Crystal  System  Functional  Remark  Result
bare CoSi2(111) slab whose topmost trilayer is Si–Co–Si  surface Co atom (bonded to 7 Si, and to W of the adsorbate; 0.4 Å below the adsorbate-free surface's top heavy atom) beside intact adsorbed WCl5, adsorption density 0.91 nm⁻²  r2SCAN ΔSCF on r2SCAN+rVV10 geometries  its lab check passed, but had no case like this; may be in another magnetic state; at best metastable, as a reacted form is lower  Co 2p3/2 core-level shift with respect to the substrate line -0.05 eV; initial-state contribution to the Co 2p3/2 core-level shift relative to the substrate peak 0.51 eV; final-state (screening) contribution to the Co 2p3/2 binding energy shift from the substrate line -0.56 eV
clean Co(0001)  surface Co atom (bonded to 9 Co, and to S of the adsorbate; 0.1 Å above the adsorbate-free surface's top heavy atom; one of 2 alike) beside intact adsorbed BuSH, adsorption density 1.19 nm⁻²  r2SCAN ΔSCF on r2SCAN+rVV10 geometries  its lab check passed, but had no case like this; at best metastable, as a reacted form is lower; about the mean of a spin-split line  Co 2p3/2 core-level shift with respect to the substrate line -0.10 eV; initial-state contribution to the Co 2p3/2 core-level shift relative to the substrate peak -0.19 eV; final-state (screening) contribution to the Co 2p3/2 binding energy shift from the substrate line 0.09 eV
clean Pd(111)  Co atom (in C6H5CoO; bonded to 6 C, and to 2 Pd of the surface) of the adsorbed product of the step CoCp(CO)2 → Co(C5H5)(CO)* + CO*, adsorption density 0.95 nm⁻²  RPBE ΔSCF on r2SCAN+rVV10 geometries  not checked against measurements; may be in another magnetic state; the product may have lower forms; less sure for a transition metal in a compound  core-level Co 2p3/2 binding-energy shift (relative to Co bonded to 7 C in gaseous CoCp(CO)2, after adding the adsorbate-free surface's work function) -2.73 eV
clean Al(111)  Co atom (bonded to 4 C, and to 3 Al of the surface) of intact adsorbed CoCp(CO)2, adsorption density 0.91 nm⁻²  RPBE ΔSCF on r2SCAN+rVV10 geometries  not checked against measurements; partly dissociated, with a bond stretched by over 18%; less sure for a transition metal in a compound  core-level Co 2p3/2 binding-energy shift (relative to Co bonded to 7 C in gaseous CoCp(CO)2, after adding the adsorbate-free surface's work function) -3.00 eV
bare NiSi(010), in the setting Pnma, whose b is the shortest axis  Co atom (bonded to 3 C, and to 2 Si and 2 Ni of the surface) of intact adsorbed CoCp(CO)2, coverage 0.89 per nm²  PBEsol ΔSCF on r2SCAN+rVV10 geometries  not checked against measurements; the thin slab distorts; the surface is metastable, as it has a lower form; partly dissociated, with a bond stretched by over 18%; less sure for a transition metal in a compound  core-level Co 2p3/2 binding-energy shift (relative to Co bonded to 7 C in gaseous CoCp(CO)2, after adding the adsorbate-free surface's work function) -2.68 eV